Computed values

substitutional Pd on the Hf site in amorphous Hf$_{41}$Si$_{11}$N$_{48}$, average over sites by DFT-r2SCAN (remark: not checked against measurements; a learned potential made the glass; some hops don't start from their lowest state; only 1 site gave a value; sites were chosen for an easy hop of the host's atom) => dopant–vacancy pair binding energy, adjacent Hf vacancy, positive if attractive -1.24 eV